Relaxed structures from a DFT study of interstitial Ti inside the layer in free-standing monolayer TiS3

They can include metastable forms and reference structures, such as a clean host or a free molecule. Learned potentials proposed many of the starting structures, and made any amorphous part.

A slab (S144Ti49, charge +1, net moment 1 μB), relaxed in r2SCAN+rVV10:
193
Lattice="20.407 0 0 0 20.027 0 0 0 22" pbc="T T F"
S 0.001 1.447 7.997
S 0.002 18.554 7.998
S 3.475 1.514 8.214
S 16.934 1.514 8.214
S 3.484 3.549 8.219
S 16.92 3.549 8.22
S 0.001 6.48 8.238
S 3.41 6.49 8.25
S 16.998 6.49 8.249
S 0 8.522 8.245
S 0.001 11.479 8.243
S 0 13.521 8.238
S 3.487 16.451 8.22
S 16.924 16.451 8.219
S 3.475 18.486 8.214
S 16.933 18.486 8.214
S 6.833 1.477 8.28
S 10.204 1.476 8.283
S 13.575 1.477 8.279
S 6.848 3.512 8.268
S 10.203 3.511 8.284
S 13.558 3.512 8.269
S 6.809 6.482 8.268
S 10.204 6.481 8.272
S 13.599 6.482 8.267
S 3.409 8.523 8.251
S 6.811 8.516 8.262
S 10.203 8.515 8.27
S 13.596 8.516 8.262
S 16.997 8.523 8.251
S 3.411 11.478 8.251
S 6.812 11.484 8.263
S 10.204 11.485 8.27
S 13.596 11.484 8.262
S 16.998 11.478 8.25
S 3.409 13.51 8.25
S 6.808 13.517 8.268
S 10.204 13.519 8.272
S 13.599 13.517 8.268
S 16.998 13.51 8.25
S 6.85 16.488 8.269
S 10.205 16.489 8.284
S 13.56 16.488 8.268
S 6.833 18.523 8.28
S 10.204 18.523 8.284
S 13.575 18.523 8.28
S -0.001 3.504 8.356
S 0.002 16.499 8.354
Ti 1.837 2.511 9.712
Ti 18.57 2.511 9.713
Ti 1.705 7.504 9.734
Ti 18.702 7.504 9.734
Ti 1.705 12.496 9.733
Ti 18.703 12.495 9.733
Ti 1.838 17.49 9.713
Ti 18.571 17.49 9.713
Ti 5.17 2.511 9.771
Ti 8.524 2.496 9.79
Ti 11.883 2.496 9.789
Ti 15.237 2.51 9.771
Ti 5.112 7.505 9.759
Ti 8.508 7.501 9.771
Ti 11.9 7.5 9.771
Ti 15.295 7.505 9.758
Ti 5.112 12.495 9.759
Ti 8.508 12.499 9.771
Ti 11.9 12.499 9.771
Ti 15.296 12.495 9.758
Ti 5.171 17.489 9.771
Ti 8.525 17.503 9.79
Ti 11.884 17.503 9.79
Ti 15.238 17.488 9.771
Ti 0.001 20.015 9.863
S 1.702 4.981 10.634
S 18.705 4.981 10.634
S 1.701 10 10.643
S 18.707 10 10.642
S 1.703 15.019 10.634
S 18.706 15.019 10.634
S 2.106 20.013 10.587
S 18.303 20.013 10.587
S 5.118 4.999 10.657
S 8.508 4.999 10.675
S 11.899 4.999 10.675
S 15.289 4.999 10.657
S 5.107 10 10.654
S 8.505 10 10.665
S 11.902 10 10.665
S 15.301 10 10.654
S 5.119 15 10.658
S 8.509 15 10.676
S 11.9 15 10.675
S 15.289 15 10.657
S 5.172 20.013 10.692
S 8.52 20.013 10.68
S 11.888 20.013 10.68
S 15.236 20.013 10.692
S 0 2.161 11.326
S 0.001 17.838 11.325
S 3.43 2.511 11.537
S 16.976 2.51 11.537
S 0 7.509 11.51
S 3.396 7.498 11.516
S 6.802 7.5 11.537
S 10.204 7.5 11.544
S 13.606 7.5 11.537
S 17.011 7.498 11.516
S 0 12.491 11.509
S 3.397 12.502 11.516
S 6.802 12.499 11.537
S 10.204 12.5 11.544
S 13.606 12.499 11.537
S 17.012 12.502 11.516
S 3.431 17.489 11.538
S 16.978 17.489 11.537
S 6.815 2.499 11.565
S 10.204 2.496 11.57
S 13.592 2.499 11.565
S 6.815 17.5 11.565
S 10.204 17.503 11.57
S 13.594 17.5 11.565
Ti 3.416 5.012 12.414
Ti 6.812 5.002 12.444
Ti 13.595 5.002 12.444
Ti 16.991 5.012 12.414
Ti 0 5.101 12.368
Ti 0 10 12.413
Ti 3.403 10 12.414
Ti 6.805 10 12.432
Ti 10.204 10 12.438
Ti 13.603 10 12.431
Ti 17.004 10 12.414
Ti 0.001 14.899 12.367
Ti 3.416 14.987 12.414
Ti 6.812 14.997 12.444
Ti 13.596 14.997 12.443
Ti 16.992 14.987 12.414
Ti 10.203 5.001 12.451
Ti 10.204 14.998 12.451
Ti 0 20.014 12.541
Ti 3.516 20.013 12.535
Ti 6.851 20.013 12.461
Ti 10.204 20.013 12.458
Ti 13.557 20.013 12.461
Ti 16.892 20.013 12.535
S 1.648 3.972 13.824
S 18.759 3.972 13.824
S 1.649 16.026 13.825
S 18.76 16.027 13.825
S 5.073 3.99 13.932
S 15.334 3.99 13.932
S 1.712 6.002 13.934
S 5.106 6.023 13.928
S 8.504 6.021 13.946
S 11.903 6.021 13.946
S 15.3 6.023 13.928
S 18.694 6.002 13.935
S 1.698 8.983 13.911
S 5.094 8.983 13.922
S 8.5 8.983 13.935
S 11.908 8.983 13.935
S 15.314 8.983 13.922
S 18.71 8.983 13.911
S 1.698 11.016 13.912
S 5.094 11.016 13.922
S 8.5 11.016 13.934
S 11.908 11.016 13.934
S 15.314 11.016 13.922
S 18.71 11.016 13.912
S 1.712 13.996 13.933
S 5.107 13.976 13.928
S 8.505 13.978 13.946
S 11.904 13.978 13.946
S 15.302 13.976 13.928
S 18.696 13.997 13.933
S 5.074 16.009 13.932
S 15.335 16.009 13.932
S 1.749 1.005 13.978
S 5.172 1.006 14.003
S 8.525 1.004 13.967
S 11.883 1.003 13.967
S 15.236 1.006 14.003
S 18.658 1.004 13.978
S 8.496 3.987 13.952
S 11.911 3.987 13.952
S 8.497 16.012 13.952
S 11.913 16.012 13.951
S 1.749 18.995 13.977
S 5.172 18.993 14.003
S 8.525 18.996 13.967
S 11.884 18.995 13.967
S 15.236 18.993 14.002
S 18.658 18.994 13.977

A slab (S144Ti49, charge +2), relaxed in HSE06:
193
Lattice="20.373 0 0 0 20.0266 0 0 0 22" pbc="T T F"
S 0 1.453 8.009
S 0 18.555 8.009
S 3.477 1.529 8.237
S 16.896 1.529 8.236
S 3.477 18.479 8.237
S 16.896 18.479 8.236
S 6.824 1.488 8.309
S 10.186 1.488 8.312
S 13.549 1.488 8.309
S 6.835 3.513 8.298
S 10.186 3.512 8.312
S 13.538 3.513 8.298
S 3.477 3.553 8.255
S 16.896 3.554 8.255
S 0 6.494 8.258
S 3.404 6.502 8.267
S 6.798 6.494 8.286
S 10.187 6.492 8.291
S 13.575 6.494 8.285
S 16.969 6.502 8.267
S 0 8.52 8.261
S 3.405 8.524 8.269
S 6.801 8.516 8.281
S 10.187 8.515 8.289
S 13.572 8.517 8.281
S 16.968 8.524 8.27
S 0 11.488 8.26
S 3.406 11.484 8.27
S 6.801 11.492 8.281
S 10.187 11.493 8.289
S 13.572 11.492 8.281
S 16.968 11.484 8.269
S 0 13.514 8.258
S 3.404 13.506 8.266
S 6.798 13.514 8.285
S 10.187 13.516 8.291
S 13.575 13.514 8.286
S 16.969 13.506 8.267
S 3.477 16.455 8.255
S 6.835 16.495 8.298
S 10.186 16.496 8.312
S 13.538 16.495 8.298
S 16.896 16.455 8.255
S 6.824 18.52 8.309
S 10.187 18.52 8.312
S 13.549 18.52 8.309
S 0 3.478 8.385
S 0 16.53 8.385
Ti 1.841 2.504 9.725
Ti 18.531 2.504 9.725
Ti 1.705 7.513 9.737
Ti 18.668 7.514 9.737
Ti 1.705 12.494 9.736
Ti 18.668 12.494 9.736
Ti 1.841 17.504 9.725
Ti 18.532 17.504 9.724
Ti 5.165 2.518 9.784
Ti 8.511 2.504 9.802
Ti 11.862 2.504 9.802
Ti 15.208 2.518 9.784
Ti 5.106 7.512 9.761
Ti 8.494 7.507 9.775
Ti 11.879 7.507 9.775
Ti 15.267 7.512 9.761
Ti 5.106 12.496 9.761
Ti 8.494 12.501 9.775
Ti 11.879 12.501 9.775
Ti 15.267 12.496 9.761
Ti 5.165 17.49 9.785
Ti 8.511 17.504 9.802
Ti 11.862 17.504 9.802
Ti 15.208 17.49 9.784
Ti 0 20.018 9.896
S 1.697 4.984 10.646
S 18.676 4.984 10.646
S 1.699 10.004 10.648
S 18.674 10.004 10.648
S 1.697 15.024 10.646
S 18.677 15.024 10.646
S 2.121 20.018 10.584
S 18.251 20.018 10.583
S 5.112 5.002 10.667
S 8.495 5.003 10.685
S 11.878 5.003 10.685
S 15.262 5.002 10.667
S 5.1 10.004 10.66
S 8.491 10.004 10.671
S 11.882 10.004 10.671
S 15.274 10.004 10.66
S 5.112 15.006 10.667
S 8.495 15.006 10.685
S 11.878 15.006 10.685
S 15.262 15.007 10.667
S 5.167 20.017 10.708
S 8.507 20.017 10.693
S 11.866 20.017 10.693
S 15.207 20.017 10.708
S 0 2.139 11.307
S 0 17.87 11.306
S 3.422 2.518 11.54
S 16.951 2.518 11.54
S 0 7.523 11.504
S 3.392 7.502 11.509
S 6.791 7.505 11.531
S 10.187 7.504 11.539
S 13.582 7.505 11.531
S 16.981 7.502 11.509
S 0 12.485 11.504
S 3.392 12.506 11.509
S 6.791 12.503 11.531
S 10.187 12.504 11.539
S 13.582 12.504 11.531
S 16.981 12.506 11.509
S 3.422 17.491 11.54
S 16.951 17.491 11.539
S 6.803 2.506 11.566
S 10.186 2.502 11.571
S 13.57 2.505 11.566
S 6.803 17.503 11.566
S 10.187 17.506 11.571
S 13.57 17.503 11.566
Ti 3.412 5.024 12.415
Ti 6.802 5.012 12.445
Ti 13.571 5.012 12.444
Ti 16.961 5.024 12.415
Ti 0 5.141 12.377
Ti 0 10.004 12.413
Ti 3.4 10.004 12.412
Ti 6.794 10.004 12.429
Ti 10.187 10.004 12.436
Ti 13.579 10.004 12.429
Ti 16.973 10.004 12.412
Ti 0 14.867 12.377
Ti 3.412 14.984 12.414
Ti 6.802 14.996 12.445
Ti 13.571 14.996 12.444
Ti 16.961 14.984 12.414
Ti 10.187 5.011 12.452
Ti 10.187 14.997 12.452
Ti 0.001 20.018 12.525
Ti 3.507 20.018 12.545
Ti 6.84 20.017 12.463
Ti 10.187 20.017 12.461
Ti 13.533 20.017 12.463
Ti 16.867 20.018 12.544
S 1.64 3.996 13.808
S 18.732 3.996 13.809
S 1.64 16.013 13.808
S 18.733 16.013 13.808
S 5.064 4.006 13.919
S 8.482 4.002 13.939
S 11.891 4.002 13.939
S 15.309 4.007 13.919
S 1.717 6.015 13.923
S 5.099 6.029 13.911
S 8.49 6.026 13.93
S 11.883 6.026 13.93
S 15.274 6.029 13.911
S 18.656 6.015 13.923
S 1.695 8.993 13.893
S 5.085 8.993 13.904
S 8.486 8.993 13.917
S 11.888 8.993 13.917
S 15.288 8.993 13.904
S 18.678 8.993 13.893
S 1.696 11.015 13.893
S 5.085 11.015 13.904
S 8.486 11.015 13.917
S 11.887 11.015 13.917
S 15.288 11.015 13.904
S 18.678 11.015 13.893
S 1.717 13.993 13.923
S 5.099 13.979 13.91
S 8.49 13.982 13.93
S 11.884 13.983 13.93
S 15.274 13.979 13.91
S 18.656 13.993 13.923
S 5.064 16.002 13.918
S 8.482 16.006 13.939
S 11.891 16.006 13.938
S 15.309 16.002 13.918
S 1.752 1.005 13.961
S 5.167 1.006 13.991
S 8.511 1.003 13.954
S 11.863 1.003 13.954
S 15.207 1.006 13.991
S 18.623 1.004 13.96
S 1.752 19.004 13.961
S 5.167 19.003 13.991
S 8.511 19.005 13.954
S 11.863 19.005 13.954
S 15.207 19.003 13.991
S 18.623 19.004 13.96

A slab (S144Ti49, charge +2, net moment 2 μB), relaxed in HSE06:
193
Lattice="20.373 0 0 0 20.0266 0 0 0 22" pbc="T T F"
S 0.606 18.25 7.811
S 19.992 1.474 8.037
S 3.558 16.436 8.218
S 3.338 1.573 8.432
S 16.947 3.534 8.406
S 3.397 6.51 8.421
S 0.007 8.472 8.403
S 16.969 8.499 8.434
S 16.932 11.438 8.414
S 20.369 11.393 8.421
S 3.425 11.467 8.381
S 6.824 11.479 8.44
S 0.011 13.416 8.368
S 3.413 13.488 8.438
S 6.807 13.502 8.435
S 16.986 13.46 8.424
S 16.802 16.448 8.405
S 20.249 16.439 8.394
S 6.879 16.49 8.447
S 3.625 18.456 8.424
S 6.774 1.496 8.464
S 10.155 1.495 8.49
S 13.502 1.498 8.52
S 16.783 1.521 8.503
S 0.083 3.423 8.472
S 6.849 3.52 8.47
S 10.196 3.518 8.489
S 13.556 3.521 8.472
S 3.503 3.588 8.475
S 20.36 6.45 8.458
S 6.796 6.49 8.461
S 10.181 6.492 8.466
S 13.561 6.489 8.466
S 16.947 6.479 8.455
S 3.416 8.531 8.46
S 6.804 8.512 8.451
S 10.187 8.515 8.462
S 13.571 8.511 8.453
S 10.195 11.496 8.456
S 13.559 11.485 8.451
S 10.198 13.519 8.455
S 13.59 13.508 8.45
S 10.211 16.514 8.494
S 13.526 16.517 8.515
S 17.223 18.434 8.526
S 6.893 18.514 8.468
S 10.255 18.538 8.481
S 13.667 18.538 8.469
Ti 20.203 19.663 9.605
Ti 1.878 17.263 9.703
Ti 5.151 2.524 9.948
Ti 18.573 2.591 9.91
Ti 1.705 7.504 9.912
Ti 5.106 7.509 9.935
Ti 8.492 7.508 9.948
Ti 15.261 7.506 9.938
Ti 18.665 7.493 9.912
Ti 1.714 12.434 9.869
Ti 18.667 12.401 9.874
Ti 5.119 12.476 9.908
Ti 8.504 12.502 9.938
Ti 11.883 12.504 9.945
Ti 15.265 12.473 9.928
Ti 5.203 17.452 9.93
Ti 8.498 2.505 9.972
Ti 11.851 2.518 9.988
Ti 1.843 2.616 10.009
Ti 15.2 2.56 9.989
Ti 11.874 7.508 9.951
Ti 8.54 17.516 9.968
Ti 11.884 17.539 9.991
Ti 15.222 17.521 9.988
Ti 18.455 17.113 10.082
S 1.777 0.237 10.714
S 1.706 14.941 10.731
S 5.105 0 10.821
S 1.719 5.042 10.834
S 18.647 5.024 10.824
S 1.706 9.981 10.813
S 5.108 10.002 10.825
S 8.496 10.01 10.84
S 11.881 10.008 10.844
S 15.268 9.996 10.833
S 18.67 9.972 10.816
S 18.675 14.841 10.775
S 5.13 14.993 10.795
S 8.513 15.012 10.845
S 15.274 14.995 10.842
S 15.248 0.003 10.902
S 18.455 0.276 10.868
S 5.112 5.021 10.853
S 8.49 5.007 10.863
S 11.869 5.009 10.868
S 15.248 5.023 10.858
S 11.896 15.014 10.859
S 8.498 20.019 10.859
S 11.873 20.022 10.884
S 0.008 17.831 11.288
S 20.368 2.583 11.644
S 0.011 12.439 11.645
S 3.401 12.487 11.649
S 3.356 17.478 11.583
S 6.791 2.506 11.728
S 10.168 2.501 11.749
S 3.464 2.558 11.744
S 16.929 2.587 11.738
S -0.001 7.499 11.674
S 3.401 7.512 11.69
S 6.795 7.514 11.706
S 10.183 7.511 11.715
S 13.573 7.511 11.709
S 16.972 7.507 11.689
S 6.797 12.507 11.687
S 10.191 12.511 11.707
S 13.584 12.501 11.702
S 16.979 12.465 11.671
S 6.81 17.51 11.717
S 10.204 17.512 11.749
S 13.547 2.512 11.757
S 13.599 17.512 11.758
S 16.948 17.507 11.775
Ti 0.027 14.825 12.507
Ti 3.42 14.977 12.518
Ti 3.398 0.038 12.58
Ti 20.352 0.185 12.552
Ti 3.417 5.047 12.619
Ti 6.801 5.027 12.624
Ti 10.18 5.018 12.631
Ti 13.564 5.027 12.633
Ti 16.957 5.043 12.615
Ti 20.369 5.036 12.581
Ti 0.005 9.973 12.577
Ti 3.406 9.998 12.58
Ti 6.799 10.01 12.598
Ti 10.187 10.007 12.608
Ti 13.575 9.999 12.605
Ti 16.971 9.984 12.588
Ti 16.959 14.94 12.587
Ti 6.807 15.001 12.591
Ti 10.192 14.999 12.621
Ti 13.576 14.982 12.619
Ti 6.789 20.02 12.599
Ti 10.169 20.019 12.641
Ti 13.548 0.006 12.652
Ti 16.913 0.096 12.718
S 1.654 16.006 13.911
S 18.759 15.988 13.92
S 1.693 11.011 14.048
S 18.683 11.008 14.044
S 1.729 13.983 14.035
S 5.085 13.995 14.043
S 5.058 16.018 14.028
S 1.664 19.037 13.961
S 18.693 19.063 14.027
S 1.731 1.025 14.114
S 5.087 0.997 14.072
S 8.457 1.005 14.103
S 11.844 1.007 14.134
S 1.691 4.007 14.05
S 5.095 4.028 14.117
S 8.486 4.009 14.115
S 11.88 4.01 14.119
S 15.282 4.025 14.109
S 18.686 4.012 14.054
S 1.69 6.028 14.093
S 8.482 6.032 14.113
S 11.869 6.033 14.118
S 15.265 6.047 14.108
S 18.675 6.033 14.086
S 5.098 6.051 14.101
S 1.707 8.99 14.069
S 5.095 9.006 14.08
S 8.487 9.001 14.088
S 11.884 8.995 14.092
S 15.281 8.986 14.081
S 18.679 8.987 14.078
S 5.087 11.028 14.065
S 8.487 11.023 14.088
S 11.887 11.017 14.091
S 15.288 11.007 14.079
S 8.484 13.987 14.088
S 11.888 13.979 14.103
S 15.288 13.956 14.086
S 18.69 13.969 14.077
S 8.483 16.011 14.096
S 11.904 16.003 14.111
S 15.33 15.979 14.089
S 5.041 19.002 14.052
S 8.456 19.009 14.114
S 11.868 19.01 14.133
S 15.204 1.045 14.166
S 18.645 1.053 14.189
S 15.269 19.046 14.169

A slab (S144Ti49, charge +2), relaxed in HSE06:
193
Lattice="20.373 0 0 0 20.0266 0 0 0 22" pbc="T T F"
S 0.573 18.284 7.819
S 20.067 1.484 8.031
S 3.545 16.439 8.216
S 6.779 1.495 8.449
S 3.359 1.566 8.409
S 16.943 3.54 8.397
S 3.488 3.584 8.45
S 3.398 6.51 8.405
S 6.796 6.491 8.443
S 10.181 6.493 8.448
S 13.562 6.49 8.449
S 16.948 6.482 8.438
S 20.359 6.459 8.435
S 0.004 8.482 8.393
S 3.412 8.531 8.44
S 6.802 8.513 8.434
S 10.185 8.516 8.445
S 13.569 8.513 8.438
S 16.966 8.503 8.419
S 16.933 11.44 8.404
S 20.367 11.404 8.404
S 3.422 11.469 8.37
S 6.821 11.481 8.425
S 10.193 11.496 8.442
S 13.559 11.486 8.437
S 0.01 13.427 8.36
S 3.411 13.491 8.423
S 6.805 13.504 8.422
S 10.196 13.52 8.441
S 13.588 13.509 8.436
S 16.984 13.461 8.408
S 16.798 16.436 8.395
S 20.262 16.449 8.388
S 6.871 16.49 8.433
S 3.619 18.46 8.413
S 10.16 1.495 8.47
S 13.513 1.498 8.498
S 16.809 1.524 8.481
S 0.059 3.455 8.469
S 6.841 3.519 8.45
S 10.193 3.518 8.469
S 13.554 3.521 8.454
S 10.205 16.512 8.477
S 13.521 16.514 8.495
S 17.194 18.427 8.495
S 6.887 18.515 8.455
S 10.248 18.537 8.465
S 13.657 18.535 8.453
Ti 20.232 19.706 9.616
Ti 1.881 17.284 9.706
Ti 5.145 2.525 9.93
Ti 18.573 2.591 9.902
Ti 1.703 7.505 9.895
Ti 5.105 7.51 9.917
Ti 8.491 7.508 9.931
Ti 11.873 7.509 9.934
Ti 15.26 7.508 9.922
Ti 18.664 7.497 9.896
Ti 1.712 12.44 9.857
Ti 18.665 12.41 9.861
Ti 5.116 12.478 9.895
Ti 8.501 12.502 9.923
Ti 11.881 12.504 9.93
Ti 15.264 12.475 9.913
Ti 5.2 17.455 9.918
Ti 8.496 2.506 9.953
Ti 11.853 2.518 9.967
Ti 1.825 2.6 9.965
Ti 15.204 2.557 9.967
Ti 18.459 17.141 10.049
Ti 8.536 17.515 9.952
Ti 11.88 17.537 9.973
Ti 15.218 17.517 9.969
S 1.801 0.22 10.705
S 1.706 14.95 10.722
S 5.102 -0.001 10.811
S 18.447 0.267 10.846
S 1.717 5.034 10.812
S 5.11 5.019 10.832
S 8.489 5.006 10.843
S 11.869 5.008 10.85
S 15.248 5.022 10.841
S 18.645 5.024 10.809
S 1.704 9.983 10.797
S 5.105 10.003 10.809
S 8.494 10.01 10.824
S 11.879 10.009 10.828
S 15.267 9.997 10.818
S 18.669 9.975 10.801
S 18.671 14.858 10.762
S 5.127 14.996 10.784
S 8.51 15.012 10.831
S 11.893 15.014 10.843
S 15.271 14.995 10.827
S 8.496 20.019 10.841
S 15.247 0.003 10.881
S 11.871 20.022 10.863
S 0.004 17.842 11.281
S 20.371 2.569 11.626
S 0.009 12.444 11.631
S 3.399 12.489 11.636
S 3.358 17.482 11.582
S 6.789 2.506 11.708
S 10.169 2.502 11.728
S 13.551 2.512 11.735
S 3.45 2.556 11.716
S 16.93 2.585 11.722
S -0.001 7.498 11.657
S 3.398 7.511 11.671
S 6.793 7.513 11.688
S 10.181 7.51 11.698
S 13.572 7.511 11.693
S 16.971 7.508 11.673
S 6.794 12.507 11.673
S 10.189 12.511 11.693
S 13.582 12.501 11.687
S 16.978 12.469 11.657
S 6.807 17.511 11.704
S 10.2 17.513 11.733
S 13.595 17.512 11.739
S 16.949 17.506 11.752
Ti 0.022 14.83 12.492
Ti 3.417 14.978 12.509
Ti 3.409 0.033 12.585
Ti 13.548 0.006 12.63
Ti 20.355 0.165 12.556
Ti 3.413 5.041 12.596
Ti 6.798 5.025 12.604
Ti 10.179 5.018 12.612
Ti 13.563 5.026 12.615
Ti 16.956 5.042 12.599
Ti 20.37 5.032 12.56
Ti 0.003 9.974 12.561
Ti 3.404 9.998 12.563
Ti 6.797 10.009 12.581
Ti 10.185 10.007 12.592
Ti 13.574 10 12.589
Ti 16.97 9.985 12.573
Ti 16.957 14.943 12.571
Ti 6.805 15.001 12.578
Ti 10.19 14.999 12.606
Ti 13.574 14.984 12.603
Ti 6.794 20.022 12.584
Ti 10.171 20.021 12.621
Ti 16.912 0.09 12.702
S 1.649 16.009 13.898
S 18.755 15.99 13.908
S 1.688 4.005 14.034
S 18.685 4.006 14.034
S 1.691 11.012 14.031
S 18.682 11.007 14.03
S 1.724 13.987 14.025
S 5.084 13.994 14.031
S 5.055 16.017 14.019
S 1.676 19.035 13.979
S 5.059 19.004 14.049
S 18.679 19.055 14.024
S 1.741 1.025 14.101
S 5.096 1 14.066
S 8.462 1.008 14.086
S 11.846 1.008 14.114
S 15.203 1.042 14.147
S 5.092 4.023 14.093
S 8.483 4.008 14.095
S 11.878 4.009 14.099
S 15.28 4.025 14.093
S 1.69 6.027 14.068
S 5.095 6.045 14.081
S 8.48 6.031 14.093
S 11.868 6.032 14.099
S 15.264 6.046 14.091
S 18.677 6.028 14.07
S 1.705 8.99 14.054
S 5.093 9.004 14.062
S 8.486 8.999 14.072
S 11.882 8.995 14.076
S 15.28 8.986 14.065
S 18.678 8.986 14.061
S 5.085 11.026 14.05
S 8.484 11.022 14.072
S 11.885 11.017 14.076
S 15.287 11.008 14.064
S 8.483 13.988 14.074
S 11.886 13.98 14.088
S 15.286 13.958 14.07
S 18.687 13.971 14.061
S 8.481 16.011 14.082
S 11.901 16.004 14.096
S 15.326 15.981 14.074
S 8.462 19.011 14.097
S 11.867 19.011 14.113
S 15.262 19.044 14.149
S 18.638 1.046 14.181

A slab (S144Ti49, charge +1, net moment 1 μB), relaxed in HSE06:
193
Lattice="20.373 0 0 0 20.0266 0 0 0 22" pbc="T T F"
S 0.002 1.458 8.01
S -0.002 18.55 8.01
S 3.471 1.527 8.238
S 16.903 1.529 8.235
S 3.48 3.552 8.249
S 16.894 3.554 8.249
S 3.48 16.454 8.248
S 16.893 16.455 8.248
S 3.469 18.479 8.234
S 16.902 18.48 8.236
S 6.819 1.487 8.305
S 10.187 1.487 8.306
S 13.555 1.487 8.305
S 6.837 3.512 8.291
S 10.187 3.511 8.306
S 13.537 3.512 8.29
S 0 6.492 8.26
S 3.404 6.5 8.27
S 6.798 6.492 8.288
S 10.186 6.491 8.293
S 13.575 6.492 8.288
S 16.969 6.501 8.269
S 0 8.519 8.263
S 3.405 8.523 8.272
S 6.801 8.516 8.283
S 10.187 8.515 8.291
S 13.573 8.516 8.282
S 16.969 8.524 8.272
S 0 11.489 8.264
S 3.405 11.484 8.273
S 6.801 11.493 8.282
S 10.187 11.493 8.291
S 13.573 11.493 8.283
S 16.969 11.485 8.272
S 0 13.516 8.259
S 3.405 13.507 8.269
S 6.798 13.516 8.289
S 10.187 13.517 8.293
S 13.576 13.517 8.288
S 16.969 13.508 8.269
S 6.836 16.497 8.289
S 10.186 16.497 8.305
S 13.537 16.496 8.29
S 6.818 18.522 8.305
S 10.186 18.521 8.305
S 13.554 18.521 8.304
S 0 3.483 8.375
S 0 16.524 8.373
Ti 1.839 2.508 9.727
Ti 18.534 2.508 9.725
Ti 1.704 7.51 9.741
Ti 18.669 7.511 9.74
Ti 1.705 12.498 9.74
Ti 18.669 12.498 9.741
Ti 1.838 17.499 9.725
Ti 18.534 17.5 9.726
Ti 5.16 2.518 9.783
Ti 8.509 2.502 9.798
Ti 11.864 2.502 9.798
Ti 15.213 2.518 9.782
Ti 5.105 7.509 9.765
Ti 8.494 7.505 9.778
Ti 11.879 7.506 9.778
Ti 15.268 7.51 9.764
Ti 5.105 12.499 9.765
Ti 8.494 12.503 9.778
Ti 11.879 12.503 9.778
Ti 15.268 12.499 9.765
Ti 5.16 17.49 9.782
Ti 8.509 17.506 9.797
Ti 11.864 17.506 9.797
Ti 15.213 17.49 9.782
Ti 0 20.018 9.897
S 1.697 4.988 10.644
S 18.677 4.988 10.644
S 1.699 10.004 10.65
S 1.697 15.02 10.643
S 18.676 15.021 10.643
S 2.118 20.018 10.582
S 18.254 20.018 10.581
S 5.11 5.005 10.666
S 8.494 5.006 10.683
S 11.879 5.006 10.683
S 15.263 5.006 10.666
S 5.099 10.004 10.661
S 8.491 10.004 10.672
S 11.882 10.004 10.672
S 15.274 10.004 10.661
S 18.675 10.004 10.65
S 5.11 15.002 10.666
S 8.494 15.002 10.683
S 11.879 15.002 10.683
S 15.263 15.003 10.666
S 5.164 20.018 10.708
S 8.507 20.018 10.689
S 11.866 20.018 10.689
S 15.209 20.018 10.708
S -0.001 2.151 11.317
S 0 17.857 11.316
S 3.427 2.515 11.54
S 16.947 2.515 11.539
S 0 7.522 11.506
S 3.392 7.504 11.511
S 6.791 7.506 11.532
S 10.187 7.505 11.54
S 13.582 7.506 11.532
S 16.981 7.504 11.511
S 0 12.488 11.506
S 3.392 12.505 11.511
S 6.791 12.502 11.532
S 10.187 12.503 11.54
S 13.582 12.502 11.532
S 16.981 12.505 11.511
S 3.426 17.493 11.539
S 16.946 17.494 11.539
S 6.806 2.507 11.562
S 10.187 2.504 11.565
S 13.567 2.507 11.562
S 6.806 17.501 11.561
S 10.186 17.505 11.565
S 13.567 17.501 11.562
Ti 3.411 5.019 12.411
Ti 6.801 5.007 12.44
Ti 10.187 5.006 12.447
Ti 13.572 5.007 12.44
Ti 16.963 5.019 12.41
Ti 0 5.133 12.374
Ti 0 10.004 12.412
Ti 3.399 10.004 12.411
Ti 6.794 10.004 12.428
Ti 10.187 10.004 12.435
Ti 13.579 10.004 12.428
Ti 16.974 10.004 12.411
Ti 0 14.878 12.373
Ti 3.411 14.99 12.41
Ti 6.801 15.001 12.44
Ti 10.187 15.002 12.447
Ti 13.572 15.001 12.44
Ti 16.962 14.99 12.411
Ti 3.507 20.017 12.548
Ti 6.84 20.017 12.458
Ti 10.187 20.017 12.454
Ti 13.533 20.017 12.458
Ti 16.866 20.017 12.547
Ti 0.001 20.017 12.554
S 1.641 3.989 13.804
S 18.732 3.989 13.804
S 1.642 16.02 13.804
S 18.732 16.02 13.804
S 11.86 1.003 13.95
S 5.064 4.002 13.915
S 8.482 3.998 13.935
S 11.892 3.998 13.935
S 15.309 4.002 13.915
S 1.716 6.01 13.923
S 5.1 6.026 13.909
S 8.49 6.022 13.928
S 11.883 6.022 13.928
S 15.274 6.025 13.909
S 18.657 6.01 13.923
S 1.695 8.993 13.894
S 5.085 8.993 13.905
S 8.486 8.992 13.917
S 11.888 8.992 13.917
S 15.288 8.993 13.904
S 18.678 8.993 13.894
S 1.695 11.016 13.894
S 5.085 11.016 13.904
S 8.486 11.016 13.917
S 11.887 11.016 13.917
S 15.288 11.016 13.905
S 18.678 11.016 13.894
S 1.716 13.999 13.922
S 5.099 13.983 13.909
S 8.49 13.986 13.928
S 11.883 13.986 13.928
S 15.274 13.982 13.908
S 18.658 13.999 13.922
S 5.064 16.006 13.915
S 8.482 16.01 13.934
S 11.891 16.01 13.934
S 15.308 16.006 13.916
S 1.764 1.005 13.979
S 5.173 1.006 13.99
S 8.512 1.003 13.95
S 15.2 1.006 13.99
S 18.608 1.005 13.979
S 1.764 19.002 13.979
S 5.173 19.002 13.99
S 8.513 19.005 13.95
S 11.861 19.005 13.95
S 15.201 19.002 13.99
S 18.609 19.002 13.978
